First-principles data

Task: estimate the PBEsol ΔSCF on r²SCAN+rVV10 geometries result for a Cl atom (in Cl3Hf; bonded to Hf; one of 3 alike) of the adsorbed product of the step O-H* + HfCl4 → O-HfCl3* + HCl on Ge(100)-(2×1), with one OH and one H on each dimer, and every OH on the same side of the row (coverage 0.78 per nm²) (remark: its lab check passed, but had no case like this; the product may have lower forms).
Answer: Cl 2p3/2 binding energy (referenced to the vacuum level of the adsorbate-free surface, calibrated to one measured line) 202.94 eV